Calculated properties

| Compound | Symmetry | Case | Functional | Phonon frequency below which 50% of the heat is carried for a grain size of 100 nm [cm-1] | Phonon frequency below which 90% of the heat is carried for a grain size of 100 nm [cm-1] |
|---|---|---|---|---|---|
| BeCdGe2P4 | I-4 | at 300 K | r²SCAN | 70 | 156 |
| Cu2MnSiTe4 | I-42m | calculated at 600 K | r²SCAN+rVV10 | 38 | 92 |
| Sr2ThH8 | Immm | calculated at 300 K | r²SCAN | 89 | 152 |
| Ca2MoN3 | P-1 | calculated at 300 K | r²SCAN | 82 | 280 |
| ZnAlBS4 | I-4 | at 300 K | r²SCAN | 74 | 152 |
| Sc3SnS6 | R-3 | calculated at 600 K | r²SCAN | 50 | 170 |
| CdCl2-type NiI2 | - | calculated at 300 K | r²SCAN+U+rVV10 | 60 | 95 |
| Mg14CdZnO16 | P4/mmm | calculated at 300 K | r²SCAN | 142 | 354 |
| FrAuSiS3 | C2/m | calculated at 600 K | r²SCAN+rVV10 | 27 | 349 |
| BaPd2S4 | P21/m | at 600 K | r²SCAN | 47 | 162 |
| BaAgSb | P63/mmc | calculated at 300 K | r²SCAN+rVV10 | 49 | 87 |
| Ba2Cd2O2TeSe | P3m1 | at 300 K | r²SCAN+rVV10 | 51 | 124 |